First-principles data

| Formula | Case | Method | Activation energy (E_a) relative to the adsorbed reactant state [eV] | Reverse activation energy relative to the separately adsorbed products [eV] | Transition-state energy relative to the gas-phase reactant [eV] | Change in apparent activation energy relative to the clean surface, both measured from the gas phase [eV] |
|---|---|---|---|---|---|---|
| dissociation of adsorbed H2 into 2 adsorbed H atoms on Mo(110) at a Br precoverage of 3.6 nm⁻² | 1.12 nm² cell | RPBE//rev-vdW-DF2 | 0.10 | 1.03 | -0.04 | 0.09 |